1. interstitial O in amorphous In-Ga-Zn oxide (In:Ga:Zn = 3:1:1), at a site where it rests at charge 0 as a peroxide ion, with O bonded to Zn at 2.01 Å, Zn at 2.01 Å, Zn at 2.09 Å, and O bonded to Zn at 1.95 Å, In at 2.42 Å, Zn at 2.46 Å: r2SCAN (remark: a learned potential made the glass; not checked against measurements, and a related check on crystals missed; a single hole may be bound too weakly; one site in one model) effective U parameter (correlation energy) -0.16 eV
2. one N atom replacing one O atom in amorphous In-Ga-Zn oxide (In:Ga:Zn atomic ratio 4:2:3), parent site O, CN = 3: Ga (1.85 Å), Zn (1.87 Å), In (2.14 Å): HSE06 (remark: a learned potential made the glass; not checked against measurements, and a related check on crystals missed; a single hole may be bound too weakly; one site in one model) effective U parameter (correlation energy) 0.16 eV
3. an O vacancy near the interface of Si2N2O on Si(001), 2.3 Å into the amorphous Si2N2O from interface 2, at a site bonded to 2 Si: HISS (remark: one site in one model; includes a wider rearrangement of the stack; the same calculation in HSE06 missed its lab check) U_eff = E(q+1) + E(q−1) − 2E(q) at q = +1 -0.96 eV
4. oxygen interstitial (O_i) in amorphous In-Zn oxide with In:Zn = 1:5, at a site where it rests at charge 0 as a peroxide ion, with O bonded to Zn at 1.96 Å, Zn at 2.01 Å, Zn at 2.17 Å, and O bonded to Zn at 2.05 Å, In at 2.20 Å: DD-PBE0 (remark: a learned potential made the glass; not checked against measurements, and a related check on crystals missed; a single hole may be bound too weakly; one site in one model; a lower form of another sort isn't counted) effective U parameter (correlation energy) -0.92 eV
5. interstitial O in amorphous In-Ga-Zn oxide (In:Ga:Zn = 1:3:6), at a site where it rests at charge 0 as a peroxide ion, with O bonded to Ga at 1.92 Å, Zn at 2.23 Å, and O bonded to Ga at 1.92 Å, Ga at 1.94 Å: DD-PBE0 (remark: a learned potential made the glass; not checked against measurements, and a related check on crystals missed; a single hole may be bound too weakly; one site in one model; a lower form of another sort isn't counted) effective U parameter (correlation energy) -1.13 eV
6. V_O near the Al2O3/GaN(0001) interface, a-Al2O3/GaN(0001) Ga-face, interface 1, 2.7 Å into the a-Al2O3, site bonded to 3 Al: TASK (remark: one site in one model; includes a wider rearrangement of the stack; a nearby site is lower; a lower state of another sort isn't counted; the carrier is trapped on other atoms nearby; not converged with the cell's size; a lower structure may be missing; the same calculation in HSE06 missed its lab check) U_eff = E(q+1) + E(q−1) − 2E(q) at q = +1 -0.65 eV
7. interstitially incorporated O2 molecule in amorphous indium-zinc oxide (In:Zn molar ratio of 2:1), site: beside a void, form at q = 0: triplet O2, metal bonds: none on the first O, In at 2.56 Å on the second O: HSE06 (remark: a learned potential made the glass; not checked against measurements, and a related check on crystals missed; one site in one model) effective U parameter (correlation energy) -0.29 eV
8. an interstitial O2 molecule in amorphous In-Zn oxide (In:Zn = 5:1), at a site beside a void where it rests at charge 0 as a triplet O2 molecule, with O bonded to In at 2.65 Å, and O bonded to In at 2.54 Å: HSE06 (relaxed in HSE06) (remark: a learned potential made the glass; not checked against measurements, and a related check on crystals missed; one site in one model) effective U parameter (correlation energy) 1.04 eV
9. interstitial C near the interface of SiO2 with the polar 4H-SiC faces, (0001) and (000-1), 0.5 Å into the 4H-SiC from interface 1, the Si face, (0001), of 4H-SiC against SiO2, bonded to 2 C + 1 Si at charge +2, bonded to 1 C + 3 Si at charge -2: r2SCAN (remark: one site in one model; the same calculation in HSE06 missed its lab check) U_eff = E(q+1) + E(q−1) − 2E(q) at q = +1 0.63 eV
10. a Si dangling bond (backed by three O) near the interface of SiO2 on Si(001) (model 2), 2.6 Å into the amorphous SiO2 from interface 1: HISS (remark: one site in one model; its depth differs with its charge; the same calculation in HSE06 missed its lab check) U_eff = E(q+1) + E(q−1) − 2E(q) at q = 0 1.79 eV
11. an O vacancy near the interface of amorphous Al2O3 on bixbyite In2O3(001), 2.4 Å into the bixbyite In2O3 from interface 1, at a site bonded to 4 In: HISS (remark: one site in one model; the same calculation in HSE06 missed its lab check) U_eff = E(q+1) + E(q−1) − 2E(q) at q = +1 -0.18 eV
12. interstitial hydrogen near the interface between amorphous HfO2 and the underlying amorphous InGa3Zn2O8, z = 3.8 Å into a-HfO2 (z = 0 at interface 2), nearest bonded atoms 1 O at q = +1 and 3 Hf at q = -1: TASK (remark: one site in one model; includes a wider rearrangement of the stack; the same calculation in HSE06 missed its lab check) U_eff = E(q+1) + E(q−1) − 2E(q) at q = 0 -3.73 eV